Simulation summary

Crystal, Space group, Method, Result
Na2BiIO6, P21/c, DFT (r2SCAN), average net Bader charge per Na atom 0.89 e; average net Bader charge per Bi atom 2.08 e; average net Bader charge per I atom 3.62 e; average net Bader charge per O atom -1.25 e
LaCu3Ga2, Cmmm, DFT (r2SCAN), average net Bader charge per La atom 1.44 e; average net Bader charge per Cu atom -0.33 e; average net Bader charge per Ga atom -0.23 e